amorphous MgSiO3, reaction Si-O + HBr → Si-Br + H-O of one molecule with one Si-O bond, at one 1.64 Å bond picked for a low transition state, with the attacked Si bonded to 4 O, and the leaving O to 1 Si and 2 Mg at angles of 116° and 134° to the bond, in the product by r2SCAN+rVV10 (remark: a learned potential made the glass; other bonds change too) => d(Si–O) between the attacked and leaving atoms 2.91 Å, internuclear distance r between the attacked silicon and the bromine of the attacking molecule 2.29 Å, Br(molecule)–H(transferred) distance 2.28 Å, distance between the leaving-group oxygen and the transferring hydrogen 0.97 Å
amorphous phase of Hf2Si2O5N2, reaction Si-O + NH3 → Si-NH2 + H-O of one molecule with one Si-O bond, at one 1.65 Å bond picked as typical, with the attacked Si bonded to 2 O and 2 N, and the leaving O to 1 Si and 2 Hf at angles of 85° and 133° to the bond, with the molecule beside it, before it reacts by r2SCAN+rVV10 (remark: a learned potential made the glass; other bonds change too) => d(Si–O) between the attacked and leaving atoms 1.68 Å, internuclear distance r between the attacked silicon and the nitrogen of the attacking molecule 3.17 Å, N(molecule)–H(transferred) distance 1.02 Å, distance between the leaving-group oxygen and the transferring hydrogen 2.39 Å
organosilicate glass (SiCOH) with CH3/Si = 1 (Si22C22O33H66 model), reaction Si-O + CH3OH → Si-OCH3 + H-O of one molecule with one Si-O bond, product state for one representative 1.63 Å bond, attacked Si coordinated to 3 O and 1 C, leaving O coordinated to 2 Si at 148° to that bond by r2SCAN+rVV10 (remark: the glass is a bond-switching model) => d(Si–O) between the attacked and leaving atoms 3.48 Å, internuclear distance r between the attacked silicon and the oxygen of the attacking molecule 1.65 Å, O(molecule)–H(transferred) distance 1.62 Å, distance between the leaving-group oxygen and the transferring hydrogen 0.98 Å
borophosphosilicate glass (Si28B6P4O75, B:P:Si = 3:2:14), reaction Si-O + H2S → Si-SH + H-O of one molecule with one Si-O bond, at one 1.66 Å bond picked for a low transition state, with the attacked Si bonded to 4 O, and the leaving O to 1 P and 1 Si at an angle of 123° to the bond, in the product by r2SCAN+rVV10 (remark: the glass is a bond-switching model; other bonds change too) => d(Si–O) between the attacked and leaving atoms 3.05 Å, internuclear distance r between the attacked silicon and the sulfur of the attacking molecule 2.11 Å, S(molecule)–H(transferred) distance 3.84 Å, distance between the leaving-group oxygen and the transferring hydrogen 0.99 Å
porous organosilicate glass (SiCOH) with two methyl groups to three Si (modelled as Si27C18O45H54), reaction Si-O + CH3OH → Si-OCH3 + H-O of one molecule with one Si-O bond, at one 1.62 Å bond picked as typical, with the attacked Si bonded to 3 O and 1 C, and the leaving O to 2 Si at an angle of 150° to the bond, with the molecule beside it, before it reacts by r2SCAN+rVV10 (remark: the glass is a bond-switching model) => d(Si–O) between the attacked and leaving atoms 1.64 Å, internuclear distance r between the attacked silicon and the oxygen of the attacking molecule 3.98 Å, O(molecule)–H(transferred) distance 0.97 Å, distance between the leaving-group oxygen and the transferring hydrogen 2.48 Å
phosphosilicate glass with one P to eight Si (modelled as Si32P4O74), reaction Si-O + CH3OH → Si-OCH3 + H-O of one molecule with one Si-O bond, at one 1.62 Å bond picked as typical, with the attacked Si bonded to 4 O, and the leaving O to 2 Si at an angle of 131° to the bond, in the product by r2SCAN+rVV10 (remark: the glass is a bond-switching model) => d(Si–O) between the attacked and leaving atoms 3.45 Å, internuclear distance r between the attacked silicon and the oxygen of the attacking molecule 1.61 Å, O(molecule)–H(transferred) distance 1.70 Å, distance between the leaving-group oxygen and the transferring hydrogen 0.98 Å
densified a-SiO2, reaction Si-O + HCl → Si-Cl + H-O of one molecule with one Si-O bond, Si–O site (1.65 Å, chosen for a low product energy), reactant complex: attacked Si bonded to 4 O, leaving O to 2 Si, angle 123° relative to the bond by r2SCAN+rVV10 (remark: the glass is a bond-switching model) => d(Si–O) between the attacked and leaving atoms 1.65 Å, internuclear distance r between the attacked silicon and the chlorine of the attacking molecule 3.54 Å, Cl(molecule)–H(transferred) distance 1.29 Å, distance between the leaving-group oxygen and the transferring hydrogen 3.00 Å
amorphous phase of Na2Si2O5, reaction Si-O + HF → Si-F + H-O of one molecule with one Si-O bond, at one 1.57 Å bond picked for a low transition state, with the attacked Si bonded to 4 O, and the leaving O to 1 Si and 3 Na at angles of 99°, 101° and 116° to the bond, in the product by r2SCAN+rVV10 (remark: a learned potential made the glass; other bonds change too; the molecule falls apart with no barrier; the attacked bond doesn't fully break) => d(Si–O) between the attacked and leaving atoms 1.65 Å, internuclear distance r between the attacked silicon and the fluorine of the attacking molecule 1.90 Å, F(molecule)–H(transferred) distance 3.35 Å, distance between the leaving-group oxygen and the transferring hydrogen 1.04 Å